DFT results

With PBE0-D3(BJ)//ωB97X-D3(BJ), we obtain for gaseous Mo(iPrCp)⁻ (septet, anion of: (isopropylcyclopentadienyl)molybdenum) an electronic energy of the triplet relative to the septet of 0.67 eV and an electronic energy of the quintet relative to the septet of 0.58 eV.